{"formula": "amorphous Hf-Sr-Sc-O (cation ratio Hf:Sr:Sc = 60:35:5)", "xc": "r2SCAN with HSE06's shift", "remark": "a learned potential made the glass", "computed optical band gap (Tauc) [eV]": 5.42, "refractive index n at λ = 633 nm": 1.952}
{"formula": "amorphous Ge18Si12Te70", "xc": "r2SCAN+rVV10", "remark": "a learned potential made the glass", "volumetric mass density [g/cc]": 5.017, "Young's modulus (Y) [GPa]": 19.8, "⟨CN⟩": 2.63, "mean bond distance [Å]": 2.629, "ΔE_form [eV per atom]": 0.0451}
{"formula": "amorphous Si-B-P-O (cation ratio Si:B:P = 65:20:15)", "xc": "r2SCAN with HSE06's shift", "remark": "a learned potential made the glass", "computed optical band gap (Tauc) [eV]": 7.98, "refractive index n at λ = 633 nm": 1.468}
{"formula": "amorphous Y-doped Ta₂O₅ (23 cation % Y)", "xc": "r2SCAN+rVV10", "remark": "a learned potential made the glass", "volumetric mass density [g/cc]": 7.459, "Young's modulus (Y) [GPa]": 95.4, "average cation coordination number": 5.98, "mean bond distance [Å]": 2.061, "ΔE_form [eV per atom]": -3.22}
{"formula": "amorphous germanium-selenium-sulfur (17 at.% Ge, 30 at.% Se and 53 at.% S)", "xc": "r²SCAN", "remark": "a learned potential made the glass", "static dielectric constant ε0": 6.32}
{"formula": "amorphous ITZO (Zn:In:Sn = 62:27:11)", "xc": "r²SCAN", "remark": "a learned potential made the glass", "static dielectric constant ε0": 14.7}
{"formula": "amorphous In-Si-Ga-W-O (cation ratio In:Si:Ga:W = 61:21:11:7)", "xc": "r2SCAN+rVV10", "remark": "a learned potential made the glass", "volumetric mass density [g/cc]": 5.946, "Young's modulus (Y) [GPa]": 102, "average cation coordination number": 5.22, "mean bond distance [Å]": 2.028, "ΔE_form [eV per atom]": -2.13}
{"formula": "amorphous germanium-selenium-sulfur (13 at.% Ge, 75 at.% Se and 12 at.% S)", "xc": "r²SCAN", "remark": "a learned potential made the glass", "static dielectric constant ε0": 7.32}
{"formula": "amorphous Hf-Zr-Y-Si-O (cation ratio Hf:Zr:Y:Si = 49:31:11:9)", "xc": "r2SCAN with HSE06's shift", "remark": "a learned potential made the glass", "computed optical band gap (Tauc) [eV]": 5.33, "refractive index n at λ = 633 nm": 2.058}
{"formula": "amorphous In57Ga38Si5 oxide", "xc": "r2SCAN+rVV10", "remark": "a learned potential made the glass", "volumetric mass density [g/cc]": 6.082, "Young's modulus (Y) [GPa]": 104, "average cation coordination number": 5.14, "mean bond distance [Å]": 2.048, "ΔE_form [eV per atom]": -1.94}
{"formula": "amorphous Si57Y29Al14 oxynitride with 38% N", "xc": "HSE06", "remark": "a learned potential made the glass", "computed band gap including tail states [eV]": 4.42}
{"formula": "amorphous Si-Ca-Ge-Zn-O (cation ratio Si:Ca:Ge:Zn = 54:25:14:7)", "xc": "r2SCAN+rVV10", "remark": "a learned potential made the glass", "volumetric mass density [g/cc]": 3.007, "Young's modulus (Y) [GPa]": 64.6, "average cation coordination number": 4.58, "mean bond distance [Å]": 1.928, "ΔE_form [eV per atom]": -2.81}
{"formula": "amorphous Si66Ca34 oxide", "xc": "r²SCAN", "remark": "a learned potential made the glass", "static dielectric constant ε0": 7.03}
{"formula": "amorphous As22Ge10Sb10Te58", "xc": "r²SCAN", "remark": "a learned potential made the glass", "static dielectric constant ε0": 27.5}
{"formula": "amorphous Al81Hf19 oxynitride with 9% N", "xc": "r2SCAN with HSE06's shift", "remark": "a learned potential made the glass", "computed optical band gap (Tauc) [eV]": 5.09, "refractive index n at λ = 633 nm": 1.816}
{"formula": "amorphous (Hf₀.₇Te₀.₃)O₂", "xc": "r2SCAN+rVV10", "remark": "a learned potential made the glass", "volumetric mass density [g/cc]": 7.928, "Young's modulus (Y) [GPa]": 103, "average cation coordination number": 5.66, "mean bond distance [Å]": 2.073, "ΔE_form [eV per atom]": -2.93}
{"formula": "amorphous Si-B-Al-O (cation ratio Si:B:Al = 65:18:17)", "xc": "r2SCAN with HSE06's shift", "remark": "a learned potential made the glass", "computed optical band gap (Tauc) [eV]": 7.24, "refractive index n at λ = 633 nm": 1.479}
{"formula": "amorphous Al76Ta24 oxide", "xc": "r2SCAN+rVV10", "remark": "a learned potential made the glass", "volumetric mass density [g/cc]": 4.848, "Young's modulus (Y) [GPa]": 142, "average cation coordination number": 4.88, "mean bond distance [Å]": 1.858, "ΔE_form [eV per atom]": -3.16}
{"formula": "amorphous Fe63B16Zr16Nb5", "xc": "r²SCAN", "remark": "a learned potential made the glass", "volumetric mass density [g/cc]": 7.278, "mean bond distance [Å]": 2.618, "ΔE_form [eV per atom]": -0.0138}
{"formula": "amorphous Hf-Al-Ti-O (cation ratio Hf:Al:Ti = 43:37:20)", "xc": "r2SCAN+rVV10", "remark": "a learned potential made the glass", "volumetric mass density [g/cc]": 6.358, "Young's modulus (Y) [GPa]": 145, "average cation coordination number": 5.56, "mean bond distance [Å]": 1.978, "ΔE_form [eV per atom]": -3.45}
{"formula": "amorphous La₁₉.₅Si₁₉.₁Ti₂O₃₅.₇N₂₃.₈", "xc": "HSE06", "remark": "a learned potential made the glass", "computed band gap including tail states [eV]": 3.95}
{"formula": "amorphous germanium-arsenic-tellurium (35 at.% Ge, 16 at.% As and 49 at.% Te)", "xc": "r2SCAN with HSE06's shift", "remark": "a learned potential made the glass", "refractive index n at λ = 1550 nm": 4.653}
{"formula": "amorphous Zn66Al19Sn15 oxide", "xc": "r²SCAN", "remark": "a learned potential made the glass", "static dielectric constant ε0": 12.6}
{"formula": "amorphous Si40Al31Hf29 oxide", "xc": "r2SCAN+rVV10", "remark": "a learned potential made the glass", "volumetric mass density [g/cc]": 4.585, "Young's modulus (Y) [GPa]": 100, "average cation coordination number": 4.74, "mean bond distance [Å]": 1.853, "ΔE_form [eV per atom]": -3.22}
{"formula": "amorphous silicon-selenium (5 at.% Si and 95 at.% Se)", "xc": "r²SCAN", "remark": "a learned potential made the glass", "static dielectric constant ε0": 7.56}
{"formula": "amorphous Si₂₇.₇Al₁₀.₈O₄₁.₂N₂₀.₃", "xc": "HSE06", "remark": "a learned potential made the glass", "computed band gap including tail states [eV]": 4.55}
{"formula": "amorphous Si15As7Se78", "xc": "r²SCAN", "remark": "a learned potential made the glass", "static dielectric constant ε0": 6.65}
{"formula": "amorphous Mg50Si50 oxynitride with 36% N", "xc": "a learned potential", "volumetric mass density [g/cc]": 2.807, "number of atoms per unit volume [atoms/nm³]": 84.16, "average cation coordination number": 4.393}
{"formula": "amorphous Pb-La-Te-O (cation ratio Pb:La:Te = 44:29:27)", "xc": "r2SCAN with HSE06's shift", "remark": "a learned potential made the glass", "computed optical band gap (Tauc) [eV]": 2.83, "refractive index n at λ = 633 nm": 2.084}
{"formula": "amorphous Ge25Sb10Se65", "xc": "r2SCAN with HSE06's shift", "remark": "a learned potential made the glass; this method failed a lab check: Tauc gap, between like materials", "computed optical band gap (Tauc) [eV]": 1.77}
{"formula": "amorphous Al64P27Si9 oxide", "xc": "r2SCAN with HSE06's shift", "remark": "a learned potential made the glass", "computed optical band gap (Tauc) [eV]": 6.53, "refractive index n at λ = 633 nm": 1.563}
{"formula": "amorphous IGTO (Ga:Sn:In = 40:33:27)", "xc": "r2SCAN with HSE06's shift", "remark": "a learned potential made the glass", "refractive index n at λ = 633 nm": 2.018}